| Compound | Space group | System | Theory | Remark | Result | expt. |
|---|---|---|---|---|---|---|
| RbAuS2 | P4/mbm | - | r2SCAN+rVV10 | - | D_calc 5.56 g cm⁻³; energy above the convex hull of competing phases -30 meV per atom; atomization energy per atom 3.40 eV/atom | - |
| orthorhombic Rb2S3Zr | No. 63 | - | HSE | - | calculated direct gap E_g^dir 2.62 eV | - |
| monoclinic Lu2O7Si2 | No. 12 | - | r²SCAN | - | high-frequency relative permittivity 3.10; min. optical phonon freq. (Γ point) 91 cm-1; wavenumber of the highest vibrational mode at the Brillouin zone center with TO–LO splitting 1172 cm-1 | - |
| trigonal GeInTe | No. 164 | temperature: 600, doping: 20 | r²SCAN | - | dual-sign Seebeck coefficient at 600 K 142 μV K⁻¹ | - |
| monoclinic Br2MoO2 | No. 9 | - | r2SCAN+rVV10 with independent particles and HSE06's gap | - | electronic contribution to the relative permittivity at the independent-particle level 6.22; polarization-dependent absorption edge shift 0.20 eV; theoretical maximum solar cell efficiency for a film 500 nm thick 15.8 %; abs. coeff. (589 nm) 0.00 per μm | - |
| NaSb3O4I2 | P1 | - | r²SCAN | - | magnetization M 0.00 Bohr magnetons per atom | - |
| orthorhombic AuBrTe2 | No. 63 | - | linear response in PBEsol | - | electron-phonon coupling strength 0.10 | - |
| cubic MgY | No. 221 | - | PET-OMAD, quasi-harmonic to first order, on a structure that the potential relaxed and DFT didn't | - | mean linear thermal expansivity at room temperature calculated with a machine-learned force field (MLFF) 15.9 10⁻⁶/K; average linear CTE (300–1000 K, MLIP) 16.4 10⁻⁶/K; average Grüneisen parameter at room temperature from a machine-learning potential 1.29; α_V K_T (300 K, ML potential) 1.91 MPa/K; axial thermal expansivity along a at room temperature using a machine-learned force field 15.9 10⁻⁶/K; α_b (300 K, MLIP) 15.9 10⁻⁶/K | - |
| InTe | P4/nmm | - | r2SCAN+rVV10 | - | D_calc 6.53 g cm⁻³; energy above the convex hull of competing phases 153 meV per atom; atomization energy per atom 2.86 eV/atom; density of states at the Fermi level 0.43 per eV per atom | InTe (tetragonal, I4/mcm): density = 6.29 g/cm³ |
| tetragonal O2TeTh2 | No. 139 | - | GGA-PBEsol | - | volume per atom 20.1 Å^3/atom | - |
| trigonal GeS3Sc | No. 162 | - | r2SCAN+rVV10 | - | frequency of the highest optical mode at q = 0 neglecting LO–TO splitting 390 cm-1; strongest Raman mode frequency 310 cm-1; Raman efficiency of the most intense line above 50 cm⁻¹ 4100.4 10⁻⁹ per cm and steradian; total Raman scattering efficiency above 50 cm⁻¹ (excluding LO modes) 9252.3 10⁻⁹ per cm and steradian; integrated intensity of the strongest Raman peak relative to the total above 50 cm⁻¹ (LO modes excluded) 44 % | - |
| cubic CdTeTh2 | No. 225 | - | GGA-PBEsol | - | calculated energy band gap 0.00 eV | - |
| Cu2ZnSiS4 | Pmn21 | - | HSE | - | magnetization M 0.00 Bohr magnetons per atom | - |
| CsNdHgSe3 | Cmcm | - | HSE | 4f levels left out | calculated energy band gap 2.26 eV | - |
| orthorhombic AsILa4O4 | No. 65 | - | r2SCAN+rVV10 | - | calculated direct gap E_g^dir 2.03 eV | - |
| Nb2OCl7 | Cm | - | r2SCAN+D4 | - | magnetization M 0.00 Bohr magnetons per atom | - |
| orthorhombic O2Te | No. 19 | - | r2SCAN+rVV10 | - | bulk modulus B_0 46 GPa | O2Te (tetragonal, P41212): bulk modulus = 46.75 GPa (298 K, isothermal, Hill average from single-crystal constants, ultrasonic pulse) |
| tetragonal AgGeMg | No. 129 | - | r²SCAN | - | D_calc 6.00 g cm⁻³; atomization energy per atom 2.90 eV/atom; density of states at the Fermi level 0.293 per eV per atom | - |
| LuSe2S | Cmcm | - | vdW-DF3-opt2 | - | D_calc 7.19 g cm⁻³; energy above the convex hull of competing phases -16 meV per atom; density of states at the Fermi level 0.15 per eV per atom | - |
| Cs2Se3 | Cmc21 | - | DD-RSH-CAM with spin-orbit coupling | - | calculated lowest direct band-to-band transition energy minus band gap in DD-RSH-CAM 0.08 eV | - |
| rhombohedral Li2O12RbRe3 | No. 148 | - | r²SCAN | - | D_calc 4.61 g cm⁻³; energy above the convex hull of competing phases 28 meV per atom; atomization energy per atom 5.35 eV/atom | - |
| tetragonal Cu2KS2 | No. 139 | wavelength: 1064, thickness: 10 | PBEsol, for the best-conducting or the mean polarisation | - | lowest plasmon energy for the most conductive or the average polarisation 1.42 eV | - |
| orthorhombic GeNbPt | No. 62 | - | GGA-PBEsol | - | ΔE_f -0.59 eV/atom | - |
| tetragonal N4WZn3 | No. 121 | temperature: 300 | r²SCAN | - | largest principal value of the r2SCAN BTE lattice thermal conductivity tensor at room temperature 43.12 W/(m K); lattice contribution to the thermal conductivity at room temperature (directional average, single isotope per element, r2SCAN + BTE) 47.91 W/(m K); four-phonon contribution to the total scattering rate of heat-carrying phonons at room temperature (BTE, r2SCAN) 9 %; phonon mean free path at which the normalized cumulative κ_L reaches 0.5 (BTE with r2SCAN, T = 300 K) 174.2 nm | - |